DFT results

| Crystal | Space group | Case | Method | Result |
|---|---|---|---|---|
| Bi2NiTe4 | - | 2D sheet | DFT (r2SCAN) | mean nearest-neighbor separation 2.897 angstrom; thickness t measured between outermost atomic centres 10.87 angstrom; lattice parameter a 4.156 angstrom; avg. NN distance at the Ni site (6 neighbors) 2.731 angstrom |
| Sr2ZrSnO6 | P4/mmm | - | DFT (PBEsol) | formation energy from the elements -2.8 eV/atom |